DFT results

- reaction Mo(PhMe)2(g) + 3 H2(g) → Mo(s) + PhMe(g) + 7/2 C2H4(g): ωB97M(2) with measured sublimation enthalpies (remark: the same calculation in ωB97M-V missed its lab check) enthalpy of reaction at 298 K 0.30 eV
- YAG (Y₃Al₅O₁₂) (Ia-3d), Re incorporated on the Al sublattice (Re_Al), Wyckoff 16a site with 6 O neighbours, mean distance 1.92 Å, chemical potentials set to the elemental phases: rev-vdW-DF2 with HSE06 band edges (remark: not checked against measurements) formation energy (EF = Eg/2) 5.79 eV, stable charge state q at midgap EF 1 e
- BiSbTe3 (P2/m), Pb on Sb's site, an ordered alloy: DD-RSH-CAM shortest Pb–Te separation, defect charge -1 3.15 Å, Δr(Pb) from the lattice site, q = -1 0.06 Å
- amorphous indium-zinc oxide (1:5 In:Zn), Zn atom (bonded to 4 O; 2.69 Å from the defect) at an O vacancy holding two H (charge 0; as two H on metals; the missing O was bonded to 2 In and 2 Zn; nearest metals Zn at 1.9 Å, In at 2.2 Å, In at 2.5 Å, Zn at 2.7 Å and Zn at 3.6 Å): DFT (r2SCAN) (remark: not checked against measurements; a learned potential made the glass; with the core hole its sign may differ) ΔEB(Zn 1s, initial state) with respect to the pristine-film Zn average -0.03 eV, change in the atom's initial-state Zn 1s binding energy on introducing the defect -0.02 eV
- interstitial O near the interface of amorphous HfO2 on monolayer WS2, 3.7 Å into the amorphous HfO2 from interface 2, bonded to 2 Hf at charge 0, bonded to 4 Hf at charge -2: HSE06+D3(BJ) (remark: one site in one model; its depth differs with its charge) net spin magnetic moment in charge state -2 0.00 Bohr magnetons, shortest bond length of the O atom, to Hf, charge state -2 2.059 Å, partial charge of the oxygen atom from intrinsic atomic orbitals, charge state -2 -0.81 e
- step HF* → F* + H* on the Si-terminated Mo₃Si(110) surface with a F precoverage of 17.7 nm⁻², 1.35 nm² of surface per periodic cell: harmonic transition-state theory on r²SCAN+rVV10//rev-vdW-DF2 (remark: the same calculation in rev-vdW-DF2 missed its lab check on clean surfaces' barriers; the surface itself rearranges; the barrier may be too high, as the path starts above the reactants' lowest state; the layer rearranges into a higher form than its reference, and a lower one may exist) log10 of the rate constant of the forward reaction in s⁻¹ at 200 °C -8.9, log10 of the rate constant of the forward reaction in s⁻¹ at 300 °C -5.5, log10 of the rate constant of the forward reaction in s⁻¹ at 400 °C -3.1
- paraguanajuatite (Bi₂Se₃), C incorporated on the Bi sublattice (C_Bi), using elemental reference phases for the atomic chemical potentials: hybrid DFT (HSE06) (remark: not checked against measurements) formation energy (EF = Eg/2) 3.98 eV, stable charge state q at midgap EF 1 e, formation energy E_f of the defect with charge +1 for a Fermi level at the top of the valence band 3.56 eV
- W(110) (clean), band of the bend of CH bonded to two C and three W (mixed with the skeletal bend at CH bonded to two C and three W; bend of CH bonded to two C and two W; the 3rd highest in wavenumber of 3 such; one mode per cell) at the reacting site after the step RuCp2 → Ru(C5H5)* + C5H5*, cell covering 1.1 square nanometres: rev-vdW-DF2 (remark: not checked against measurements; the product may have lower forms) IR band intensity per simulation cell (electric field along the surface normal) 1.1 km/mol
- Ir(111) (clean), loss peak (mostly the antisymmetric C-H stretch of CH3 bonded to C) in the infrared difference spectrum (after less before, reacting groups only, field normal to the surface, 20 cm-1 line width) of the step Et* + H* → C2H6 (earlier: C2H6 dissociates at a bond to H), cell covering 1.0 square nanometres: r²SCAN+rVV10 (remark: such values missed their lab check in r2SCAN+rVV10; the product may have lower forms) wave number (harmonic) 3024 cm-1
- oxygen vacancy near the Al₂O₃/In₀.₅Ga₀.₅As(110) interface, 0.3 Å into the amorphous Al2O3 from interface 1, the upper (110) face of In0.5Ga0.5As against Al2O3, at a site bonded to 2 Al + 1 Ga: hybrid DFT (HSE06) (remark: one site in one model; one charge is only metastable; includes a wider rearrangement of the stack; the carrier is trapped on other atoms nearby; not converged with the cell's size; this method missed its lab check) ET,vert(+1→0) − EV(In₀.₅Ga₀.₅As) 0.52 eV, structural relaxation energy after vertical charging, q = +1 to q = 0 0.59 eV, 1D configuration coordinate offset ΔQ, charge states +1/0 6.3 amu^½ Å
- Mn-substituted InAs (F-43m, 3.12% Mn occupancy on the In site, 5.6×10²⁰ cm⁻³), periodically arranged neutral impurities, cell dimensions from r2SCAN+rVV10 for the undoped crystal, no spin-orbit interaction: DFT (r2SCAN) (remark: the same calculation in HSE06 missed its lab check) calculated Eg(doped) − Eg(undoped), taken between host-like band edges 0.038 eV
- Ti₂AlN (P6₃/mmc), O interstitial migration: PBEsol on rescaled r²SCAN geometries (remark: not checked against measurements) classical energy barrier to three-dimensional migration (no ZPE) 5.25 eV, energy barrier to diffusion in 3D with zero-point vibrational energy from r2SCAN 5.25 eV